Simulation summary

Ti4AlGe2AsO16(001) surface (Pmma), against: TiO2
functional: band alignment (HSE06, as a correction to r2SCAN+rVV10)
CBO vs rutile TiO2 (HSE06): -1.03 eV
HSE06 valence band offset Ev(rutile TiO2) − Ev(material): 0.43 eV
lowest energy barrier for charge injection from rutile-phase TiO2 with the HSE06 hybrid functional: -1.03 eV